We ran r²SCAN on Pt2PdCo2 (P41212) and found that its formation enthalpy is -0.07 eV per atom.
When ScVNi2H6 (Amm2) is calculated with r²SCAN, the formation enthalpy is -0.32 eV per atom.